Computed values

With DFT (r2SCAN), we obtain for an O atom (bonded to 3 In and 1 Zn; 2.71 Å from the defect) at an O vacancy (charge 0; the missing O was bonded to 3 In; nearest metals In at 1.8 Å, In at 1.9 Å, In at 2.3 Å, Ga at 3.2 Å and Zn at 3.6 Å) in amorphous InGaZnO4 of low density (4.75 g/cm³) (remark: not checked against measurements; a learned potential made the glass; with the core hole its sign may differ) an initial-state O 1s binding-energy shift (relative to its element's mean in the defect-free film) of 0.66 eV and an initial-state O 1s binding-energy shift (relative to the same atom without the defect) of 0.09 eV.